compound & method & result \\
\hline
Cs2KGaF6:Cr³⁺ & our DFT code and PySCF (periodic CASCI) & ²E energy 1.960 eV; Stokes shift ΔE$_S$(⁴T_2) 0.469 eV; emission energy 1.371 eV \\
Cs$_2$KInBr$_6$:Mo3+ (3 GPa) & embedded-cluster CASCI(3,5) on r²SCAN orbitals & ²E energy 1.212 eV; ⁴T_2 absorption 2.589 eV; Stokes shift ΔE$_S$(⁴T_2) 0.446 eV; emission energy 1.212 eV \\
Cs2NaInCl6:Cr³⁺ & embedded-cluster CASCI(3,5) on r²SCAN orbitals & ²E energy 1.728 eV; Stokes shift ΔE$_S$(⁴T_2) 0.336 eV; emission energy 1.020 eV \\
Cs$_2$NaYF$_6$:Cr3+ (6 GPa) & VASP and PySCF (embedded CASSCF) & ²E energy 2.442 eV; ⁴T_2 absorption 1.797 eV; emission energy 1.462 eV \\
Cs$_2$LiInF$_6$:Cr3+ (2 GPa) & embedded-cluster CASCI(3,5) on r²SCAN orbitals & ²E energy 1.950 eV; ⁴T_2 absorption 1.739 eV; emission energy 1.358 eV \\
K2NaAlF6:Cr³⁺ at 8 GPa & VASP and PySCF (embedded CASSCF) & ²E energy 2.440 eV; Stokes shift ΔE$_S$(⁴T_2) 0.272 eV; emission energy 1.840 eV \\
Rb$_2$NaGaF$_6$:Cr3+ (5 GPa) & VASP and PySCF (embedded CASSCF) & ²E energy 2.442 eV; ⁴T_2 absorption 1.871 eV; Stokes shift ΔE$_S$(⁴T_2) 0.295 eV; emission energy 1.577 eV \\
K2NaGaF6:Cr³⁺ at 2 GPa & embedded-cluster CASCI(3,5) on r²SCAN orbitals & ²E energy 1.964 eV; ⁴T_2 absorption 1.849 eV; Stokes shift ΔE$_S$(⁴T_2) 0.320 eV; emission energy 1.530 eV \\